DFT results

Within PET-OMat-S (machine-learned potential), rhombohedral aluminium(10-11) surface (R-3m) (slab thickness = 12.2 Å) is found to have a surface energy per unit area of 0.7 J/m². In experiments on Al (Fm-3m), the mean surface energy is 1.14 J/m² (at 23-32% of melting temperature, possibly oxidized surface, void annealing).

tetragonal Hf5Se4 (I4/m) was studied in r2SCAN meta-GGA, where its cell parameter a equals 10.41 Å and its lattice parameter c equals 3.516 Å.

Within r²SCAN+rVV10, Ru3CuAl6 (Amm2) is found to have a DOS within ~0.4 eV of E_F of 0.322 states/eV per atom.

Within HLE17, an Ir-for-Si substitution (IrSi) in hexagonal silicon(IV) oxide (P6322) (1 out of 12) is found to have a net spin magnetic moment per cell of 1 μ_B and a maximum local spin moment of 0.658 μ_B.

The (100) surface of Ca2AsH (P4/nmm) (4.4 Å film) was studied in GW (G0W0@r²SCAN), where its calculated band-gap energy equals 3.9 eV.

monoclinic BaCuCoF6(100) surface (C2) (slab thickness = 8.4 Å) was studied in r2SCAN meta-GGA (remark: doubtful: it includes the strain energy of another functional's geometry), where its surface energy per unit area equals 0.4 J/m².

triclinic Y2Zr2N3 (P-1) was studied in DFT-LDA, where its DOS within ~0.4 eV of E_F equals 0.393 states/eV per atom.

rhombohedral KPrS2(11-20) surface (R-3m) (slab thickness = 4.1 Å) was studied in DFT (PBEsol) (remark: doubtful: differences from other cells or methods may come from unequal k-meshes, smearings or other settings), where its maximum local spin moment equals 1.953 μ_B.